DFT results

RbWO3 (Pm-3m), (310) surface; GGA-PBEsol; vacuum work function 3.2 eV
(0001)-oriented In3 Te2 surface (R-3m); RPBE; vacuum work function 4.0 eV
(110)-oriented Ge2 Nb1 Zr2 surface (Immm); r²SCAN; vacuum work function 3.8 eV
(11-22)-oriented Ba1 Pt1 Sb1 surface (P-6m2); r²SCAN; vacuum work function 3.5 eV